Within r2SCAN meta-GGA, BaZn11 (I41/amd) is found to have a surface energy γ of the lowest-energy face in its most stable termination of 0.63 J m-2. Mo2Ga2C (P63/mmc) was studied in r2SCAN meta-GGA, where its surface energy γ of the lowest-energy face in its most stable termination equals 1.48 J m-2 and its work function Φ for the most stable facet and termination equals 4.43 eV. Within r2SCAN meta-GGA, Sc5Pt4Si6 (Immm) is found to have a surface energy γ of the lowest-energy face in its most stable termination of 1.39 J m-2 and a work function Φ for the most stable facet and termination of 4.04 eV. Within r2SCAN+rVV10, Pr2MnN3 (Immm) is found to have a surface energy γ of the lowest-energy face in its most stable termination of 1.22 J m-2 and a work function Φ for the most stable facet and termination of 3.06 eV. Within r2SCAN meta-GGA, Rh4GeAs3 (Pm) is found to have a surface energy γ of the lowest-energy face in its most stable termination of 1.29 J m-2 and a work function Φ for the most stable facet and termination of 5.04 eV. Within r2SCAN+rVV10, Sb3Se2 (R-3m) is found to have a surface energy γ of the lowest-energy face in its most stable termination of 0.26 J m-2 and a work function Φ for the most stable facet and termination of 4.80 eV. MnCoAl2 (P4/mmm) was studied in r2SCAN meta-GGA, where its surface energy γ of the lowest-energy face in its most stable termination equals 1.78 J m-2. Within r2SCAN+rVV10, ScTe (P63/mmc) is found to have a surface energy γ of the lowest-energy face in its most stable termination of 0.61 J m-2 and a work function Φ for the most stable facet and termination of 4.24 eV. NbNiB3 (Cmcm) was studied in DFT (PBEsol), where its surface energy γ of the lowest-energy face in its most stable termination equals 1.91 J m-2 and its work function Φ for the most stable facet and termination equals 5.17 eV. Within r2SCAN meta-GGA, Hf4Zr6Ga3Sb3 (P-62m) is found to have a surface energy γ of the lowest-energy face in its most stable termination of 0.95 J m-2 and a work function Φ for the most stable facet and termination of 3.98 eV. Within r2SCAN+rVV10, BaLaSn (I4/mmm) is found to have a surface energy γ of the lowest-energy face in its most stable termination of 0.42 J m-2. Ca3Rh7B2 (R-3m) was studied in r2SCAN meta-GGA, where its surface energy γ of the lowest-energy face in its most stable termination equals 1.14 J m-2 and its work function Φ for the most stable facet and termination equals 2.23 eV. Within r2SCAN meta-GGA, Sr2Zn3 (Cmcm) is found to have a surface energy γ of the lowest-energy face in its most stable termination of 0.36 J m-2 and a work function Φ for the most stable facet and termination of 2.54 eV. TaNb4Se2S2 (C2/m) was studied in DFT-LDA, where its surface energy γ of the lowest-energy face in its most stable termination equals 0.68 J m-2 and its work function Φ for the most stable facet and termination equals 5.28 eV. Within r2SCAN+rVV10, BiPtTe (P213) is found to have a surface energy γ of the lowest-energy face in its most stable termination of 0.53 J m-2 and a work function Φ for the most stable facet and termination of 4.42 eV. Within r2SCAN+rVV10, Y2GaSn (Amm2) is found to have a surface energy γ of the lowest-energy face in its most stable termination of 1.19 J m-2 and a work function Φ for the most stable facet and termination of 3.86 eV. Within r2SCAN meta-GGA, Sc2OsAl (P4/mmm) is found to have a surface energy γ of the lowest-energy face in its most stable termination of 0.79 J m-2 and a work function Φ for the most stable facet and termination of 2.99 eV. Within r2SCAN+rVV10, Ca2AsI (R-3m) is found to have a surface energy γ of the lowest-energy face in its most stable termination of 0.46 J m-2. Sc4Ni2Hg5 (I4/mmm) was studied in r2SCAN meta-GGA, where its surface energy γ of the lowest-energy face in its most stable termination equals 0.37 J m-2 and its work function Φ for the most stable facet and termination equals 4.12 eV. PaScTc2 (Fm-3m) was studied in r2SCAN meta-GGA, where its surface energy γ of the lowest-energy face in its most stable termination equals 1.43 J m-2 and its work function Φ for the most stable facet and termination equals 3.56 eV. LaRhZn (Pnma) was studied in r2SCAN+rVV10, where its surface energy γ of the lowest-energy face in its most stable termination equals 1.04 J m-2. Within r2SCAN meta-GGA, UPtAl (P-62m) is found to have a surface energy γ of the lowest-energy face in its most stable termination of 1.52 J m-2. BaRh3Ge2 (Imma) was studied in r2SCAN meta-GGA, where its surface energy γ of the lowest-energy face in its most stable termination equals 1.00 J m-2. Within r2SCAN+rVV10, La2Rh4SnSb3 (P-4m2) is found to have a surface energy γ of the lowest-energy face in its most stable termination of 1.12 J m-2. rock-salt LaS (Fm-3m) was studied in r2SCAN+rVV10, where its surface energy γ of the lowest-energy face in its most stable termination equals 0.80 J m-2 and its work function Φ for the most stable facet and termination equals 2.13 eV. Zr3Cu3O (Fd-3m) was studied in r2SCAN meta-GGA, where its surface energy γ of the lowest-energy face in its most stable termination equals 1.60 J m-2 and its work function Φ for the most stable facet and termination equals 4.00 eV. Within r2SCAN meta-GGA, PaRu2In (Fm-3m) is found to have a surface energy γ of the lowest-energy face in its most stable termination of 1.02 J m-2. Within r2SCAN+rVV10, YAl3C3 (P63/mmc) is found to have a surface energy γ of the lowest-energy face in its most stable termination of 1.93 J m-2 and a work function Φ for the most stable facet and termination of 2.63 eV. Within r2SCAN meta-GGA, Gd5Pt2Sb (I4/mcm) is found to have a surface energy γ of the lowest-energy face in its most stable termination of 0.76 J m-2. Within r2SCAN meta-GGA, ScRuGe (P-62m) is found to have a surface energy γ of the lowest-energy face in its most stable termination of 1.55 J m-2. ordered LaTe0.75S0.25 (R-3m) was studied in r2SCAN meta-GGA, where its surface energy γ of the lowest-energy face in its most stable termination equals 0.48 J m-2 and its work function Φ for the most stable facet and termination equals 2.65 eV. Within r2SCAN meta-GGA, Hf4NbN5 (I4/m) is found to have a surface energy γ of the lowest-energy face in its most stable termination of 1.61 J m-2 and a work function Φ for the most stable facet and termination of 2.23 eV.